transition-state theory on r2SCAN+rVV10 run on H-containing amorphous SiBCN (8 at.% H, simulated as Si₂₈B₂₄N₅₄C₈H₁₀), one CH4 molecule, at one cell's bottleneck, in a ring of 5 Si, 3 B, 2 C and 6 N atoms, centred 1.58 Å from the nearest atom of the undisturbed glass, closest contact H to B 1.81 Å (remark: not checked against measurements; the glass is a bond-switching model; may hold only below about 10^5 Pa; for the intact gas, which may also react with the glass; uncertain by an order of magnitude or more; a real film may be far more permeable) finished: log10 of the permeability in mol/(m s Pa) (that cell's, dilute gas, 25 °C) = -45.4
PBEsol on r2SCAN geometries run on interstitial Rh solute atom in hydrogen-containing amorphous silicon nitride (SiN:H, 20% H), q = -1 e, Fermi level in mid-gap, arithmetic mean over the global-minimum sites of the cells (remark: not checked against measurements; the glass is a bond-switching model; the glass settled further in some cells) finished: solution energy (against bulk Rh) = 1.22 eV, solution energy (against a free Rh atom) = -5.46 eV